Simulation summary

Q: What does r2SCAN give for Y on the Hf site next to Ta on the Hf site (YHf–TaHf) in monoclinic HfO2 (#14) (defect charge of 0)?
A: The Bader charge of one O atom 3.0 Å from the defect center (higher value of the 2 types at that distance) is -1.27 e, the Bader charge of one Hf atom 3.1 Å from the defect center is 2.64 e, the Bader charge of one O atom 3.3 Å from the defect center is -1.36 e, the Bader charge of one O atom 3.7 Å from the defect center is -1.33 e, the Bader charge of one O atom 3.8 Å from the defect center is -1.36 e and the Bader charge of one O atom 4.0 Å from the defect center is -1.33 e.

Task: estimate the r2SCAN on r2SCAN+rVV10 geometries result for a surface O atom (bonded to 3 Mo, and to In of the adsorbate; 0.1 Å above the adsorbate-free surface's top heavy atom; one of 2 alike) beside the adsorbed product of the step InMe3 → InMe2* + Me* on O-covered Mo(110) (0.50 ML, threefold sites, 2×1) (adsorbed at an areal density of 0.89/nm²) (remark: the product may have lower forms).
Answer: net Bader charge of the oxygen atom in the ground state -1.20 e, net Bader charge of the core-ionized oxygen atom, core-hole charge included -0.81 e and spread of the O 1s initial-state shifts across like atoms (highest minus lowest) 0.10 eV

Q: What does r2SCAN give for a vacancy on the O sublattice next to a vacancy on the O sublattice (VO–VO) in rhombohedral AlLaO3 (charge +2, atom: O with 2 Al at 1.83 to 1.93 Å and 4 La at 2.60 to 2.84 Å, 2.6 Å from the defect) (remark: the vacancy's electrons may be shared out unevenly)?
A: The net Bader charge on O in the ground state is -1.58 e and the Δq_Bader(O) relative to the pristine bulk is -0.03 e.

Q: What does r2SCAN give for W on the Hf site next to La on the Zr site (WHf–LaZr) in HfO4Zr (#7) (polar orthorhombic phase, Hf and Zr in alternate (001) planes, charge +1, atom: O with 1 W at 1.84 Å, 1 Hf at 2.36 Å and 1 Zr at 2.39 Å, 1.8 Å from the defect)?
A: The net Bader charge on O in the ground state is -1.14 e and the Δq_Bader(O) relative to the pristine bulk is 0.18 e.

Q: What does r2SCAN give for Nb on the Zr site next to Ge on the Zr site (NbZr–GeZr) in monoclinic O2Zr (#14) (defect charge of +1)?
A: The Bader charge of one O atom 1.0 Å from the defect center is -1.27 e, the Bader charge of one O atom 1.7 Å from the defect center is -1.22 e, the Bader charge of one O atom 2.3 Å from the defect center is -1.32 e, the Bader charge of one O atom 2.5 Å from the defect center is -1.23 e, the Bader charge of one O atom 2.6 Å from the defect center is -1.33 e and the Bader charge of one O atom 2.9 Å from the defect center is -1.33 e.

Q: What does r2SCAN give for interstitial H next to P on the Si site (H_i–P_Si) in O4SiZr (#141) (charge 0, atom: O with 1 P at 1.63 Å and 2 Zr at 2.13 to 2.19 Å, 1.6 Å from the defect)?
A: The net Bader charge on O in the ground state is -1.41 e and the Δq_Bader(O) relative to the pristine bulk is 0.07 e.

Task: estimate the r2SCAN on r2SCAN+rVV10 geometries result for a surface O atom (bonded to H and Ga, and to Zr of the adsorbate; accepting an H bond from O; 0.6 Å below the adsorbate-free surface's top heavy atom) beside the adsorbed product of the step O-H* + Zr(NMe2)4 → O-Zr(NMe2)3* + HNMe2 on hydroxylated β-Ga2O3(010), with 5.8 terminal OH and 5.8 bridging OH per nm² (coverage 0.73 per nm²) (remark: the product may have lower forms).
Answer: net Bader charge of the oxygen atom in the ground state -1.28 e and net Bader charge of the core-ionized oxygen atom, core-hole charge included -0.85 e

Task: estimate the r2SCAN on r2SCAN+rVV10 geometries result for a surface O atom (bonded to H and In, and to Al of the adsorbate; 0.7 Å above the adsorbate-free surface's top heavy atom) beside the adsorbed product of the step O-H* + O-AlMeCl* → (O)2AlCl* + CH4 (earlier: AlMe2Cl monomer binds at O-H and loses Me as CH4) on amorphous InGaZnO4 surface with OH at an areal density of 6.9 nm⁻² (adsorbed at an areal density of 0.86/nm²) (remark: one small patch, and a learned potential made the glass; the surface is metastable, as it has a lower form; the product may have lower forms).
Answer: net Bader charge of the oxygen atom in the ground state -1.41 e and net Bader charge of the core-ionized oxygen atom, core-hole charge included -0.99 e

Task: estimate the r2SCAN result for a vacancy on the O sublattice next to Ti on the Hf site (VO–TiHf) in HfO4Si (#141) (defect charge of 0) (remark: the vacancy's electrons may be shared out unevenly).
Answer: mean Bader charge per atom for 2 O atoms lying 1.9 Å from the defect center -1.46 e, Bader charge of one Si atom 1.9 Å from the defect center 2.03 e, mean Bader charge per atom for 2 O atoms lying 2.1 Å from the defect center -1.45 e, Bader charge of one Hf atom 2.7 Å from the defect center 2.64 e, Bader charge of one O atom 2.9 Å from the defect center -1.44 e and mean Bader charge per atom for 2 O atoms lying 3.1 Å from the defect center -1.45 e

Q: What does r2SCAN give for Ge on the La site (GeLa) in hexagonal La2O3 (#164) (defect charge of -3)?
A: The Bader charge of one O atom 2.2 Å from the defect center is -1.37 e, the Bader charge of one O atom 2.4 Å from the defect center is -1.40 e, the Bader charge of one O atom 2.7 Å from the defect center is -1.34 e, the Bader charge of one O atom 3.0 Å from the defect center is -1.34 e, the Bader charge of one O atom 3.3 Å from the defect center is -1.42 e and the mean Bader charge per atom for 2 O atoms lying 3.4 Å from the defect center is -1.40 e.

Task: estimate the r2SCAN result for Mg on Cu's site next to a vacancy of Cu in Cu2O (Pn-3m) (charge 0, atom: O with 3 Cu at 1.86 Å and 1 Mg at 2.00 Å, 1.6 Å from the defect).
Answer: net Bader charge on O in the ground state -1.20 e and Δq_Bader(O) relative to the pristine bulk -0.10 e

Task: estimate the r2SCAN on r2SCAN+rVV10 geometries result for an O atom (bonded to C, and to Ga of the surface) of intact adsorbed hexafluoroacetylacetone (enol) on bare GaAs(110) (coverage 0.74 per nm²).
Answer: net Bader charge of the oxygen atom in the ground state -1.22 e, net Bader charge of the core-ionized oxygen atom, core-hole charge included -0.73 e and screening electrons gained by the adsorbate with the core hole (Bader count, which overstates charge transfer) 0.27

Task: estimate the r2SCAN result for Y on the Al site next to F on the O site (YAl–FO) in alpha-Al2O3 (#167) (defect charge of +1).
Answer: Bader charge of one O atom 2.1 Å from the defect center -1.60 e, mean Bader charge per atom for 3 O atoms lying 2.2 Å from the defect center -1.61 e, Bader charge of one Al atom 2.3 Å from the defect center 2.51 e, Bader charge of one Al atom 2.4 Å from the defect center 2.51 e, Bader charge of one O atom 2.7 Å from the defect center -1.67 e and Bader charge of one Al atom 2.8 Å from the defect center 2.51 e

Q: What does r2SCAN give for interstitial H next to O on the N site (H_i–O_N) in h-BN (at the measured lattice, charge 0, atom: O with 3 B at 1.43 to 1.72 Å, part of the defect)?
A: The net Bader charge on O in the ground state is -1.60 e.

Task: estimate the r2SCAN result for O migration by the interstitial mechanism in NbSi2 (P6222) (at the highest saddle for diffusion in three dimensions, O next to 2 Si and 1 Nb).
Answer: QTAIM atomic charge q(O) -1.69 e and QTAIM atomic basin volume of O 9.5 Å^3

Q: What does r2SCAN on r2SCAN+rVV10 geometries give for an O atom (in CO; bonded to C) of reacted Mo(CO)6 (split into C5MoO5 (on Ge and Si) and CO (on Si)) on bare Si0.5Ge0.5(100) slab with surface dimers buckled in a p(2 × 2) pattern (adsorbed at an areal density of 0.82/nm²) (remark: one random arrangement of the alloy; other products may be lower)?
A: The net Bader charge of the oxygen atom in the ground state is -1.08 e.

Q: What does r2SCAN give for Hf on the In site next to Ga on the In site (HfIn–GaIn) in bixbyite In2O3 (#206) (+1 charge state, at the In site coordinated by 6 O (2.18 Å) and the one coordinated by 6 O (2.13–2.23 Å))?
A: The Bader charge of one O atom 0.8 Å from the defect center is -1.32 e, the mean Bader charge per atom for 3 O atoms lying 2.5 Å from the defect center is -1.31 e, the Bader charge of one O atom 2.6 Å from the defect center is -1.29 e, the Bader charge of one In atom 2.7 Å from the defect center is 1.94 e, the Bader charge of one O atom 2.9 Å from the defect center is -1.29 e and the Bader charge of one O atom 3.0 Å from the defect center is -1.33 e.

Task: estimate the r2SCAN on r2SCAN+rVV10 geometries result for a surface O atom (bonded to Ta, and to Hf of the adsorbate; level with the adsorbate-free surface's top heavy atom) beside the adsorbed product of the step O-H* + O-Hf(NEtMe)3* → (O)2Hf(NEtMe)2* + HNEtMe (earlier: Hf(NEtMe)4 binds at O-H and loses NEtMe as HNEtMe) on amorphous Ta2O5 surface with OH at an areal density of 4.7 nm⁻² (adsorbed at an areal density of 0.79/nm²) (remark: one small patch, and a learned potential made the glass; the surface is metastable, as it has a lower form; the product may have lower forms).
Answer: net Bader charge of the oxygen atom in the ground state -1.17 e and net Bader charge of the core-ionized oxygen atom, core-hole charge included -0.71 e

Q: What does r2SCAN on r2SCAN+rVV10 geometries give for a surface O atom (bonded to 3 Y, and to Mo of the adsorbate; 0.5 Å below the adsorbate-free surface's top heavy atom) beside reacted MoO2Cl2 (split into ClMoO2 (on O and Y) and Cl (on Y)) on hydroxylated bixbyite Y2O3(111), with 3.1 bridging OH per nm² (coverage 0.52 per nm²) (remark: other products may be lower)?
A: The net Bader charge of the oxygen atom in the ground state is -1.35 e and the net Bader charge of the core-ionized oxygen atom, core-hole charge included is -0.84 e.

Q: What does r2SCAN on r2SCAN+rVV10 geometries give for an O atom (bonded to H and C, and to Si of the surface; donating an H bond to N) of intact adsorbed MeOH on a-Si3N4 whose surface holds 4.3 F and 4.3 NH per nm² (adsorbed at an areal density of 0.86/nm²) (remark: one small patch, and a learned potential made the glass; the surface is metastable, as it has a lower form)?
A: The net Bader charge of the oxygen atom in the ground state is -1.30 e, the net Bader charge of the core-ionized oxygen atom, core-hole charge included is -0.80 e and the screening electrons gained by the adsorbate with the core hole (Bader count, which overstates charge transfer) is 0.20.

Q: What does r2SCAN give for an O atom (bonded to 2 Hf at 2.10 to 2.29 Å and 3 Ti at 2.14 to 2.40 Å; 3.3 Å from the defect's centre; 1.5 Å outside the electrode's outer plane that the polarization points towards) at F on O's site (3.8 Å into the orthorhombic Hf0.5Zr0.5O2 from the electrode's outer plane that the polarization points towards) in a stack of TiN(111)/o-Hf0.5Zr0.5O2/TiN(111) capacitor with 5.6 excess O atoms/nm² (remark: one small model of the interface; the oxide has a head-to-head domain wall)?
A: The ground-state net Bader charge on the oxygen atom is -1.45 e.

Q: What does r2SCAN give for an added O atom (bonded to 5 Ti at 2.07 to 2.31 Å; in the electrode's outer plane) at O on N's site (in the electrode's outer plane) in a stack of monoclinic ZrO2(010) between TiN(001) electrodes with 5.5 more O per nm² (remark: one small model of the interface)?
A: The ground-state net Bader charge on the oxygen atom is -1.36 e.

Q: What does r2SCAN on r2SCAN+rVV10 geometries give for a surface O atom (bonded to H and Zn, and to Sn of the adsorbate; donating an H bond to O; 0.6 Å above the adsorbate-free surface's top heavy atom) beside the adsorbed product of the step O-H* + SnMe(NMe2)3 → O-SnMe(NMe2)2* + HNMe2 on hydroxylated wurtzite ZnO(0001), with 5.6 bridging OH per nm² (coverage 0.92 per nm²) (remark: the slab has an unscreened polarization field; the product may have lower forms)?
A: The net Bader charge of the oxygen atom in the ground state is -1.33 e and the net Bader charge of the core-ionized oxygen atom, core-hole charge included is -0.84 e.

Q: What does r2SCAN give for one additional O atom incorporated in an amorphous TiB2 matrix (in one simulation cell, at the energetically most favorable site, 1.92, 1.96, 1.99 and 2.12 Å from neighboring Ti atoms) (remark: a learned potential made the glass)?
A: The atoms-in-molecules (AIM) net charge on the O atom is -1.31 e, the O partial volume (approx.) is 5.4 Å^3 and the displacement of the most displaced host atom (Ti) is 0.19 angstrom.

Task: estimate the r2SCAN on r2SCAN+rVV10 geometries result for a surface O atom (bonded to Ru, and to Si of the adsorbate; 0.9 Å above the adsorbate-free surface's top heavy atom) beside the adsorbed product of the step Si2Cl6 → SiCl3* + SiCl3* (SiCl3 = trichlorosilyl) on O-precovered Ru(0001) (0.25 ML, hcp sites, 2×2) (adsorbed at an areal density of 0.99/nm²) (remark: the product may have lower forms).
Answer: net Bader charge of the oxygen atom in the ground state -1.39 e and net Bader charge of the core-ionized oxygen atom, core-hole charge included -0.85 e

Task: estimate the r2SCAN result for O at a vacancy trap on the Si sublattice of Si2Zr (#63) (minimum-energy V_Si site, local environment of O: 1 Si, 2 Zr).
Answer: QTAIM atomic charge q(O) -1.51 e and QTAIM atomic basin volume of O 12.3 Å^3

Task: estimate the r2SCAN on r2SCAN+rVV10 geometries result for a surface O atom (bonded to Si, and to Ta of the adsorbate; 0.1 Å above the adsorbate-free surface's top heavy atom) beside the adsorbed product of the step O-Ta(NMe2)4* + O3 → O-Ta(NMe2)3(NMeCH2-OOOH)* (earlier: Ta(NMe2)5 binds at O-H and loses NMe2 as HNMe2) on α-cristobalite SiO2(101) with 4.9 single silanols per nm² (coverage 0.61 per nm²) (remark: the product may have lower forms).
Answer: net Bader charge of the oxygen atom in the ground state -1.46 e and net Bader charge of the core-ionized oxygen atom, core-hole charge included -0.85 e

Q: What does r2SCAN on r2SCAN+rVV10 geometries give for an O atom (bonded to H and C, and to Ta of the surface) of intact adsorbed CF3COOH on uncovered, distorted (100) face of TaN in its cubic phase (adsorbed at an areal density of 0.65/nm²) (remark: the thin slab distorts; the surface is metastable, as it has a lower form)?
A: The net Bader charge of the oxygen atom in the ground state is -1.16 e, the net Bader charge of the core-ionized oxygen atom, core-hole charge included is -0.77 e and the screening electrons gained by the adsorbate with the core hole (Bader count, which overstates charge transfer) is 0.49.

Task: estimate the r2SCAN result for Sc on the Mg site next to B on the Mg site (ScMg–BMg) in MgO (defect charge of 0).
Answer: Bader charge of one O atom 1.8 Å from the defect center -1.53 e, Bader charge of one O atom 2.0 Å from the defect center -1.55 e, Bader charge of one O atom 2.3 Å from the defect center -1.71 e, Bader charge of one Mg atom 2.3 Å from the defect center 1.66 e, Bader charge of one O atom 2.4 Å from the defect center -1.61 e and Bader charge of one Mg atom 2.4 Å from the defect center 1.67 e

Task: estimate the r2SCAN result for an O atom (bonded to 1 Al at 1.84 Å and 2 Hf at 2.07 to 2.19 Å; bonded to the added Al; 2.2 Å into the monoclinic HfO2(010) from the electrode's outer plane) at Al on Ti's site (0.4 Å outside the electrode's outer plane) in a stack of monoclinic HfO2(010) slab contacted on both sides by TiN(001) (remark: one small model of the interface; the stack has a lower, rebuilt form).
Answer: ground-state net Bader charge on the oxygen atom -1.47 e and electron gain on the core-hole atom in bands within about 1 eV of the Fermi level 0.00

Q: What does r2SCAN give for interstitial H next to Al on the Ti site (H_i–Al_Ti) in rutile O2Ti (charge 0, atom: O with 2 Ti at 1.89 to 1.96 Å and 1 Al at 1.91 Å, 1.9 Å from the defect)?
A: The net Bader charge on O in the ground state is -1.27 e and the Δq_Bader(O) relative to the pristine bulk is -0.10 e.